Calculated properties

| Crystal | Symmetry | System | Theory | Remark | Result |
|---|---|---|---|---|---|
| GaP | R-3m | +1.5% biaxial strain in the (0001) plane, other dimensions held | PBEsol | - | mean NN distance 2.304 Å; shortest Ga–neighbor distance in the first coordination shell 2.396 Å; longest center-to-vertex distance in the Ga coordination polyhedron 2.460 Å |
| Zn2PCl | - | two-dimensional (2D) nanosheet, in the Zn2PBr lattice | PBEsol | - | mean NN distance 2.333 Å; thickness between the outermost atoms 3.452 Å; average of the 3 shortest interatomic distances from the Cl site 2.545 Å |
| MoP (molybdenum phosphide) | #109 | in the TaP lattice | PBEsol | - | mean NN distance 2.515 Å; average of the 6 shortest interatomic distances from the Mo site 2.517 Å |
| W2Mo2Se5Te3 | #156 | +3.6% shear, axes [11-20] and [1-100] | PBE+D3(BJ) | - | mean NN distance 2.571 Å; shortest Se–neighbor distance in the first coordination shell 2.522 Å; longest center-to-vertex distance in the Se coordination polyhedron 2.565 Å |
| Ba2PbSnO6 | #123 | [100] axis strained by +1.5%, remaining dimensions unchanged | PBEsol | - | mean NN distance 2.262 Å; shortest O–neighbor distance in the first coordination shell 2.069 Å; longest center-to-vertex distance in the O coordination polyhedron 2.176 Å |
| HfSi3C4 | #156 | in the TiSi3C4 lattice | PBE | - | mean NN distance 1.892 Å; average of the 4 shortest interatomic distances from the Hf site 2.082 Å |
| SrFeNO2 | P4/mmm | +2% biaxial strain in the (001) plane, other dimensions held | PBE | - | mean NN distance 2.077 Å; shortest N–neighbor distance in the first coordination shell 1.796 Å; longest center-to-vertex distance in the N coordination polyhedron 1.796 Å |
| LiSbSe2 | - | two-dimensional (2D) nanosheet, in-plane εxx = εyy = +2% | PBEsol | - | mean NN distance 2.627 Å; thickness between the outermost atoms 8.571 Å; shortest Se–neighbor distance in the first coordination shell 2.502 Å; longest center-to-vertex distance in the Se coordination polyhedron 2.929 Å |
| KGaF4 (potassium tetrafluorogallate) | #140 | - | PBE | doubtful | mean NN distance 1.986 Å; lattice parameter a 5.667 Å; lattice constant c 11.93 Å; average of the 4 shortest interatomic distances from the Ga site 1.838 Å |
| RuCoTiSi6 | #44 | - | PBE | doubtful | mean NN distance 2.400 Å; b-axis length 6.883 Å; lattice constant c 10.26 Å; average of the 8 shortest interatomic distances from the Ti site 2.672 Å |
| ordered Ta0.25Nb0.75O2 | #47 | ε_biax = +2% in the (010) plane, all other strains zero | PBE | - | mean NN distance 2.060 Å; shortest O–neighbor distance in the first coordination shell 2.036 Å; longest center-to-vertex distance in the O coordination polyhedron 2.134 Å |
| SnCd3Se2Te2 | Pm | on the lattice of SnGe3Se2Te2 | rev-vdW-DF2 | - | mean NN distance 2.837 Å; average of the 3 shortest interatomic distances from the Cd site 2.903 Å |
| InSn5 | #22 | ε_biax = +2% in the (001) plane, all other strains zero | PBE | - | mean NN distance 3.092 Å; shortest In–neighbor distance in the first coordination shell 3.118 Å; longest center-to-vertex distance in the In coordination polyhedron 3.292 Å |
| Co5Cu3 | #42 | ε_biax = -1.5% in the (010) plane, all other strains zero | PBEsol | - | mean NN distance 2.424 Å; shortest Cu–neighbor distance in the first coordination shell 2.416 Å; longest center-to-vertex distance in the Cu coordination polyhedron 2.501 Å |
| InGa3AlN5 | #8 | [100] axis strained by +3%, remaining dimensions unchanged | PBE | - | mean NN distance 1.979 Å; shortest N–neighbor distance in the first coordination shell 1.918 Å; longest center-to-vertex distance in the N coordination polyhedron 2.208 Å |
| Fe3PdNi2 | #12 | ε_biax = +2% in the (001) plane, all other strains zero | PBEsol | - | mean NN distance 2.491 Å; shortest Pd–neighbor distance in the first coordination shell 2.599 Å; longest center-to-vertex distance in the Pd coordination polyhedron 2.638 Å |